Ba1 Mn2 O7 Tb2 in C2/m, no. 12 / r2SCAN+U / mean Bader charge (Ba) 1.56 e / mean Bader charge (Tb) 2.17 e / mean Bader charge (Mn) 1.77 e / mean Bader charge (O) -1.35 e
α-manganomanganic oxide / r2SCAN+U / mean Bader charge (Mn) 1.71 e / mean Bader charge (O) -1.28 e
B1 Rh3 Sb1 in P-1, no. 2 / r2SCAN meta-GGA / mean Bader charge (Rh) -0.24 e / mean Bader charge (B) 0.09 e / mean Bader charge (Sb) 0.61 e
Ag1 Ga1 Ir1 La2 in P2_1/m, no. 11 / r2SCAN meta-GGA / mean Bader charge (La) 1.37 e / mean Bader charge (Ir) -1.59 e / mean Bader charge (Ag) -1.03 e / mean Bader charge (Ga) -0.12 e
Ca5Mg3 in Cmmm / r2SCAN meta-GGA / mean Bader charge (Ca) 1.10 e / mean Bader charge (Mg) -1.83 e
In5 Sc2 Zn1 in Amm2, no. 38 / r2SCAN meta-GGA / mean Bader charge (Sc) 1.38 e / mean Bader charge (Zn) -0.38 e / mean Bader charge (In) -0.48 e
Ba1 Na2 Sn2 Sr2 in R-3m, no. 166 / r2SCAN meta-GGA / mean Bader charge (Na) 0.74 e / mean Bader charge (Ba) 1.16 e / mean Bader charge (Sr) 1.24 e / mean Bader charge (Sn) -2.56 e
Er4 Sb3 in I-43d, no. 220 / r2SCAN+rVV10 / mean Bader charge (Er) 1.40 e / mean Bader charge (Sb) -1.87 e
B20 manganese monogermanide / r2SCAN meta-GGA / mean Bader charge (Mn) 0.47 e / mean Bader charge (Ge) -0.47 e
Sr4Nb2O9 in C2/c / r2SCAN meta-GGA / mean Bader charge (Sr) 1.62 e / mean Bader charge (Nb) 2.81 e / mean Bader charge (O) -1.34 e
Nb3Al3N in Fd-3m / r2SCAN meta-GGA / mean Bader charge (Nb) 0.75 e / mean Bader charge (Al) -0.18 e / mean Bader charge (N) -1.71 e
Pd9 Sb2 Sn1 in P4/mmm, no. 123 / r2SCAN meta-GGA / mean Bader charge (Pd) -0.23 e / mean Bader charge (Sn) 0.85 e / mean Bader charge (Sb) 0.62 e
Ag1 Li3 Se8 U3 in R-3m, no. 166 / r2SCAN meta-GGA / mean Bader charge (Li) 0.91 e / mean Bader charge (Ag) 0.40 e / mean Bader charge (U) 1.95 e / mean Bader charge (Se) -1.12 e
Ag2 Au8 Cu1 in C2/m, no. 12 / r2SCAN meta-GGA / mean Bader charge (Cu) 0.44 e / mean Bader charge (Ag) 0.26 e / mean Bader charge (Au) -0.12 e
Al2 Au2 Dy1 in P4/nmm, no. 129 / r2SCAN meta-GGA / mean Bader charge (Dy) 1.68 e / mean Bader charge (Au) -2.55 e / mean Bader charge (Al) 1.71 e
Co1 Ir1 Sc4 in C2/c, no. 15 / r2SCAN meta-GGA / mean Bader charge (Sc) 1.36 e / mean Bader charge (Co) -2.23 e / mean Bader charge (Ir) -3.21 e
Cr2 Mo1 Pd9 in P4/mmm, no. 123 / r2SCAN meta-GGA / mean Bader charge (Mo) 1.06 e / mean Bader charge (Cr) 0.99 e / mean Bader charge (Pd) -0.34 e
C14H9Cl2N in P-1, no. 2 / r2SCAN+rVV10 / mean Bader charge (C) 0.09 e / mean Bader charge (H) 0.07 e / mean Bader charge (N) -1.31 e / mean Bader charge (Cl) -0.28 e
indium selenide iodide (InSeI) in P3m1, no. 156 / r2SCAN+rVV10 / mean Bader charge (In) 1.21 e / mean Bader charge (Se) -0.75 e / mean Bader charge (I) -0.46 e
Cs1 Gd1 Se1 Te1 in P6_3mc, no. 186 / r2SCAN+rVV10 / mean Bader charge (Cs) 0.76 e / mean Bader charge (Gd) 1.82 e / mean Bader charge (Te) -1.24 e / mean Bader charge (Se) -1.34 e
Ac1 Co1 I1 O6 in P312, no. 149 / r2SCAN meta-GGA / mean Bader charge (Co) 1.41 e / mean Bader charge (Ac) 2.44 e / mean Bader charge (I) 3.60 e / mean Bader charge (O) -1.24 e
As4 Mg1 Pd3 Sr2 in P-4m2, no. 115 / r2SCAN meta-GGA / mean Bader charge (Sr) 1.43 e / mean Bader charge (Mg) 1.60 e / mean Bader charge (Pd) -0.49 e / mean Bader charge (As) -0.75 e
Ca5 Pu1 S6 in C2/m, no. 12 / r2SCAN meta-GGA / mean Bader charge (Ca) 1.50 e / mean Bader charge (Pu) 1.60 e / mean Bader charge (S) -1.52 e
YSc5Mg6 in Immm / r2SCAN meta-GGA / mean Bader charge (Y) 0.97 e / mean Bader charge (Sc) 0.93 e / mean Bader charge (Mg) -0.94 e
Er5 In4 Pd2 in Pbam, no. 55 / r2SCAN meta-GGA / mean Bader charge (Er) 1.44 e / mean Bader charge (Pd) -1.58 e / mean Bader charge (In) -1.01 e
Al4 Cu5 Zn1 in P4/mmm, no. 123 / r2SCAN meta-GGA / mean Bader charge (Cu) -1.26 e / mean Bader charge (Zn) 0.15 e / mean Bader charge (Al) 1.53 e
ordered Hf0.75Ti0.25O2 in P-1, no. 2 / r2SCAN meta-GGA / mean Bader charge (Hf) 2.73 e / mean Bader charge (Ti) 2.35 e / mean Bader charge (O) -1.32 e
Sc3Rh2Si2 in Pbcm / r2SCAN meta-GGA / mean Bader charge (Sc) 1.57 e / mean Bader charge (Rh) -1.71 e / mean Bader charge (Si) -0.64 e
Tm3Ni6Si2 in Im-3m / r2SCAN meta-GGA / mean Bader charge (Tm) 1.43 e / mean Bader charge (Ni) -0.55 e / mean Bader charge (Si) -0.40 e
Co1 In5 La1 in P4/mmm, no. 123 / r2SCAN meta-GGA / mean Bader charge (La) 1.22 e / mean Bader charge (Co) -0.45 e / mean Bader charge (In) -0.15 e
Cu1 La6 Pt5 in P-1, no. 2 / r2SCAN meta-GGA / mean Bader charge (La) 1.45 e / mean Bader charge (Pt) -1.61 e / mean Bader charge (Cu) -0.64 e
Ca4YSe5 in I4/mmm / r2SCAN+rVV10 / mean Bader charge (Ca) 1.47 e / mean Bader charge (Y) 1.77 e / mean Bader charge (Se) -1.53 e